Computed values

GGA-PBE predicts that BaSr<sub>2</sub>Ru<sub>3</sub>O<sub>9</sub> (space group P4/mmm, no. 123) has a DOS within ~0.4 eV of E<sub>F</sub> of 0.537 states/eV per atom, a spin polarisation near the Fermi level of -4.17 % and a largest local magnetic moment (spin contribution) of 1.042 μ_B.

LAK gives CrPbO<sub>4</sub> (space group Cmmm, no. 65) ((001)-plane biaxial strain: +1%) a magnetization M of 0.33 Bohr magnetons per atom.

SevenNet-l3i5 (machine-learned potential) gives In<sub>2</sub>PN (space group R3m, no. 160) (remark: without LO-TO splitting) a maximum zone-center phonon frequency (no LO-TO splitting) of 423 cm-1.

HSE06 hybrid DFT predicts that beta-Zn<sub>2</sub>V<sub>2</sub>O<sub>7</sub> (space group C2/m, no. 12) has a calculated lowest direct bandgap of 3.916 eV.